{"formula": "PtIn₄", "sg": "P4/nbm, #125", "case": "(101) slab, 8.5 Å thin film", "xc": "LDA", "remark": "doubtful: it includes the strain energy of another functional's geometry", "surface energy per unit area [J/m^2]": 0.83}
{"formula": "Y₂CuTe", "sg": "Cmcm, #63", "case": "(110) slab, 7.9 Å thin film", "xc": "r²SCAN", "average distance from each atom to its closest neighbor [Å]": 2.906, "slab thickness between the outermost nuclei [Å]": 7.178, "minimum nearest-neighbour distance [Å]": 2.779}
{"formula": "V₄Mo₅", "sg": "I4/mmm, #139", "case": "(110) slab, 6.5 Å thin film", "xc": "r2SCAN+SOC", "D(E) averaged from about 0.2 eV below to about 0.2 eV above EF [states/eV per atom]": 1.096}
{"formula": "LaPdZnGe2", "sg": "I-4m2", "case": "neutral Ge vacancy, 25-atom cell", "xc": "r²SCAN", "average outward relaxation of the first-neighbor shell around the defect [Å]": -0.246, "maximum change in position of a host atom [Å]": 0.390}